Simulation summary

| compound | symmetry | system | functional | defect formation energy [eV] |
|---|---|---|---|---|
| tetragonal Pd$_{9}$AuSn$_{2}$ intermetallic | P4/mmm | V$_{Pd}^{×}$ center (site 2 of 4), 24-atom cell, from the pure elements | SevenNet-l3i5 (machine-learned potential) | 0.94 |